Formula; Space group; System; Functional; Remark; Result
ordered Hf0.5Zr0.5O2; P21, No. 4; Ce substitutional on Hf (Ce_{Hf}), atomically ordered alloy; DFT (r2SCAN); this charge state isn't settled; "nearest-neighbour Ce–O distance, charge state +1 2.11 Å; Ce displacement from the ideal lattice site, charge state +1 0.10 Å; nearest-neighbour Ce–O distance, charge state -1 2.21 Å; Ce displacement from the ideal lattice site, charge state -1 0.12 Å; nearest-neighbour Ce–O distance, charge state -3 2.23 Å; Ce displacement from the ideal lattice site, charge state -3 0.26 Å"
romarchite (SnO); -; Ce substitutional on Sn (Ce_{Sn}); DD-RSH-CAM; this charge state isn't settled; "nearest-neighbour Ce–O distance, charge state +1 2.31 Å; Ce displacement from the ideal lattice site, charge state +1 0.06 Å"
t-ZrO2; -; Ce substitutional on Zr (Ce_{Zr}); DD-RSH-CAM; this charge state isn't settled; "nearest-neighbour Ce–O distance, charge state +2 2.15 Å; Ce displacement from the ideal lattice site, charge state +2 0.07 Å"
α-TeO2; -; Ce substitutional on Te (Ce_{Te}); DFT (r2SCAN); this charge state isn't settled; "nearest-neighbour Ce–O distance, charge state +3 2.18 Å; Ce displacement from the ideal lattice site, charge state +3 0.92 Å; nearest-neighbour Ce–O distance, charge state 0 2.13 Å; Ce displacement from the ideal lattice site, charge state 0 0.30 Å; nearest-neighbour Ce–O distance, charge state -1 2.30 Å; Ce displacement from the ideal lattice site, charge state -1 0.48 Å"
cubic Sc2O3; Ia-3, No. 206; Ce substitutional on Sc (Ce_{Sc}), 8a site, CN = 6 (O), d_avg = 2.12 Å; DFT (r2SCAN); -; "nearest-neighbour Ce–O distance, charge state 0 2.31 Å; Ce displacement from the ideal lattice site, charge state 0 0.00 Å"